Formula, Symmetry, Theory, net magnetic moment μ [μB/atom]
Ga3MoPd12, #123, DFT-r2SCAN, 0.03
S2SnTi, #194, DFT-r2SCAN, 0.19
F6Li2NiTl2, #166, r²SCAN+U, 0.00
Fe4HfY, #216, DFT-r2SCAN, 1.17
Mg6MnSe8, #225, DFT-r2SCAN, 0.00
MnO8Tc2Tl, #12, DFT-r2SCAN, 0.33
Sr2NiPtO6, P21/c, r²SCAN+U, 0.40
Ga5La2Ni3, #72, DFT-r2SCAN, 0.03
La2CoPd, Amm2, DFT-r2SCAN, 0.00
CeNb2O8V, #65, r²SCAN+U, 0.25
Ga5V6, #194, DFT-r2SCAN, 0.04
CoTi6N4, Cmcm, DFT-r2SCAN, 0.05
TaVSn, I4mm, DFT-r2SCAN, 0.00
Fe2CoRh, P4/mmm, DFT-r2SCAN, 2.31
double perovskite Ba2NbO6Yb, -, DFT-r2SCAN, 0.10
Ti2NbCo3, Imma, DFT-r2SCAN, 0.63
Cr2Pd8Cu, C2/m, DFT-r2SCAN, 0.00
K4MoNp3O12, #12, r²SCAN+U, 0.25
Ba5Ca3Sr4, #2, DFT-r2SCAN, 0.04
F2NiTe, #166, r²SCAN+U+rVV10, 0.50
Hf2Co2Sn, P4/mbm, DFT-r2SCAN, 0.00
KCu4(AsO4)3, C2/c, DFT-r2SCAN, 0.00
CrO8P2Ti, #1, r²SCAN+U, 0.00
URuAl, P-62m, DFT-r2SCAN, 0.71